{"compound": "Ag6ZnSi", "space_group": "Pmm2, No. 25", "system": "ε_biax = +0.75% in the (001) plane", "method": "GGA-PBE", "lattice constant a [Å]": 2.973, "lattice constant b [Å]": 9.209, "length of lattice vector c [Å]": 5.037, "volumetric mass density [g/cm^3]": 8.920, "mean nearest-neighbour distance [Å]": 2.790, "shortest bond length from Zn to its first coordination sphere [Å]": 2.756}
{"compound": "Zr3CN2", "space_group": "Immm", "method": "GGA-PBEsol", "volume per atom [Å3/atom]": 12.1}
{"compound": "PbSnS2", "space_group": "P4mm", "system": "on the lattice of CdSnS2", "method": "rev-vdW-DF2", "mean nearest-neighbour distance [Å]": 2.784, "average of the 4 shortest interatomic distances from the Pb site [Å]": 2.873}
{"compound": "AgBr (silver bromide)", "space_group": "Fm-3m, No. 225", "system": "keeping the AgCl lattice", "method": "WC", "directional harmonic mean hole mass ⟨1/mh*⟩⁻¹ [mₑ]": 0.468, "measured": "unstrained AgBr (Fm-3m): hole mass 1.11 m_e (weighted average)"}
{"compound": "PbMgI4", "space_group": "R-3m", "method": "rev-vdW-DF2", "electron effective mass m* [mₑ]": 0.68}
{"compound": "NbRu3Al2", "space_group": "Cmmm, No. 65", "system": "ε_[001] = +3.6%, uniaxial", "method": "GGA-PBEsol", "distance from niobium to the furthest atom in its first coordination sphere [Å]": 2.656, "average Poisson strain [%]": -1.021}
{"compound": "ordered Sn0.5Ge0.5", "space_group": "P6_3mc, No. 186", "method": "PET-OMat-S (machine-learned potential)", "volume per atom [Å3/atom]": 30.1}
{"compound": "Zr5C2O3", "space_group": "R-3m, No. 166", "method": "GGA-PBEsol", "ΔHf [eV per atom]": -1.94}
{"compound": "RhCuAl", "space_group": "Pmmm, No. 47", "method": "MACE-MPA-0 (machine-learned potential)", "remark": "without LO-TO splitting", "maximum zone-center phonon frequency (no LO-TO splitting) [1/cm]": 339}
{"compound": "ordered Hf0.8Ti0.2N", "space_group": "C2/m, No. 12", "method": "SCAN", "computed band-gap energy [eV]": 0.00}
{"compound": "AlOCl (aluminium oxychloride)", "space_group": "Pmmn, No. 59", "system": "ε_[100] = +2%, uniaxial", "method": "PBE+D3(BJ)", "remark": "without LO-TO splitting", "maximum zone-center phonon frequency (no LO-TO splitting) [1/cm]": 803}
{"compound": "pyrochlore La2Ti2O7", "space_group": "Fd-3m", "system": "+2% biaxial strain in the (001) plane, other dimensions held", "method": "GGA-PBEsol", "min. optical phonon freq. at Γ (imag. as negative) [1/cm]": -169.2}
{"compound": "Ni2GaAs", "space_group": "Pmc2_1, No. 26", "system": "ε_biax = +1% in the (001) plane", "method": "MACE-MPA-0 (machine-learned potential)", "E(ε) − E(0) [meV per atom]": 0.937, "average in-plane stress (tensile positive) [GPa]": 1.077}
{"compound": "RbLiF2", "space_group": "C2/c", "method": "PBE+D3(BJ)", "electron effective mass m* [mₑ]": 0.54}
{"compound": "TiW2NbO8", "space_group": "Pmmm", "system": "+2% uniaxial strain along [010]", "method": "MACE-MPA-0 (machine-learned potential)", "remark": "doubtful: it relaxed to a cell whose proportions differ from the given one's by over 8%", "volume per atom [Å3/atom]": 12.2}
{"compound": "Mg2HfZrO6", "space_group": "Fm-3m, No. 225", "method": "GGA-PBEsol", "min. optical phonon freq. at Γ (imag. as negative) [1/cm]": -304.1}
{"compound": "NiAl2", "space_group": "P-3m1, No. 164", "system": "ε_[0001] = -2.4%, uniaxial", "method": "rev-vdW-DF2", "DOS within ~0.2 eV of EF [states/eV per atom]": 0.414}
{"compound": "BVCSn", "space_group": "P3m1, No. 156", "method": "GGA-PBE", "volumetric mass density [g/cm^3]": 5.965, "mean nearest-neighbour distance [Å]": 2.020, "lattice constant a [Å]": 2.862, "length of lattice vector c [Å]": 7.551, "average of the 3 shortest interatomic distances from the B site [Å]": 1.654}
{"compound": "Rb2TaNbO6", "space_group": "Pm, No. 6", "system": "keeping the K2TaNbO6 lattice", "method": "LDA", "remark": "doubtful", "directional harmonic mean hole mass ⟨1/mh*⟩⁻¹ [mₑ]": 1.403}
{"compound": "WMo3S2Se6", "space_group": "Cm, No. 8", "system": "ε_biax = -1.5% in the (100) plane", "method": "PET-MAD-S 1.6+D3(BJ) (machine-learned potential)", "volume per atom [Å3/atom]": 19.5}
{"compound": "rhombohedral tungsten disulfide", "method": "HSE06@PBE", "computed band-gap energy [eV]": 1.36, "measured": "optical gap 2.07 eV (3R)"}
{"compound": "ordered Ge0.5Si0.5P", "space_group": "P3m1, No. 156", "method": "rVV10", "computed lowest direct band-gap energy E_dir [eV]": 1.250}
{"compound": "ZrS2 (zirconium disulfide)", "system": "freestanding sheet, -1% in-plane biaxial strain", "method": "HSE06@PBE", "electron affinity [eV]": 4.86}
{"compound": "Tl3SbTe3", "space_group": "R3m", "system": "+6.75% shear strain between [0001] and [11-20]", "method": "GGA-PBEsol", "remark": "doubtful: the gap is so narrow that the bands may be crossed or inverted", "computed lowest direct band-gap energy E_dir [eV]": 0.124}
{"compound": "Ga4Al4N5P3", "space_group": "Pm, No. 6", "system": "ε_[001] = -2.25%, uniaxial", "method": "GGA-PBE", "E(ε) − E(0) [meV per atom]": 4.664, "stress along the uniaxial loading direction (positive for tension) [GPa]": -4.636}
{"compound": "Ge2SbScSe5", "space_group": "P3m1, No. 156", "method": "GW (G₀W₀@PBE)", "computed lowest direct band-gap energy E_dir [eV]": 0.921}
{"compound": "Cs2AgNiF6", "space_group": "R-3m", "method": "PBE+U", "lattice constant a [Å]": 6.313, "length of lattice vector c [Å]": 31.05}
{"compound": "Ta3Mn3Sb2", "space_group": "Pmm2, No. 25", "method": "GGA-PBE", "distance from antimony to the furthest atom in its first coordination sphere [Å]": 3.008}
{"compound": "Sn2GePb", "space_group": "Pm, No. 6", "method": "PET-OMat-S (machine-learned potential)", "ΔHf [eV per atom]": 0.14}
{"compound": "rock-salt cesium chloride", "space_group": "Fm-3m, No. 225", "system": "ε_biax = +2% in the (001) plane", "method": "HSE06@PBE", "computed lowest direct band-gap energy E_dir [eV]": 6.199, "measured": "unstrained CsCl (CsCl type, Pm-3m): band gap 8.3 eV (mostly low-temperature values)"}
{"compound": "Ta5N6", "space_group": "P6_3/mcm, No. 193", "system": "ε_[11-20] = +1.6%, uniaxial", "method": "GGA-PBE", "length of lattice vector c [Å]": 10.41, "volumetric mass density [g/cm^3]": 13.22, "mean nearest-neighbour distance [Å]": 2.153, "shortest bond length from Ta to its first coordination sphere [Å]": 2.135, "distance from tantalum to the furthest atom in its first coordination sphere [Å]": 2.218, "average Poisson strain [%]": -0.393, "measured": "unstrained Ta5N6 (hexagonal, P63/mcm): a = 5.16, c = 10.27 Å (X-ray and neutron diffraction)"}
{"compound": "WMoSSe3", "space_group": "P3m1, No. 156", "system": "shear strain of +4.5% between the [1-100] and [11-20] directions", "method": "rev-vdW-DF2", "remark": "doubtful", "electron effective mass m* [mₑ]": 0.55}